Al2Ga2GeO8 (space group Cm, No. 8) was studied in DFT-PBE, where its energy of formation equals -2.24 eV/atom.
Within DFT-PBEsol, NbTi2HfN4 (space group P4mm, No. 99) (-1.5% biaxial strain in the (100) plane) is found to have a density of states within about 0.2 eV of the Fermi level of 0.388 states/eV per atom, an energy relative to the unstrained cell of 8.608 meV/atom and a mean in-plane stress, positive in tension of -8.910 GPa.
MnTi2SnO6 (space group R3) was studied in DFT-r2SCAN, where its largest spin moment on one atom equals 4.498 μB.
tetragonal barium titanium oxide (+0.75% biaxial strain in the (001) plane) was studied in DFT-PBEsol (remark: doubtful), where its shortest distance from O to its first shell of neighbours equals 1.857 Å.
HfZrO4 (hafnium zirconate) (space group P-4m2, No. 115) (+2% uniaxial strain along [001]) was studied in DFT-PBE, where its mean electron mass equals 0.94 m_e.
VScPSb (space group P63mc, No. 186) (at 10 GPa) was studied in DFT-PBE (remark: doubtful), where its density of states within about 0.2 eV of the Fermi level equals 0.274 states/eV per atom.
eta-InCu2 was studied in PET-OMat-S (machine-learned potential), where its volume equals 15.4 Å³/atom.
Within HSE06@PBE, a 2D slab of W3MoS2Se6 (-1.5% biaxial strain in its plane) is found to have a calculated band gap of 2.08 eV.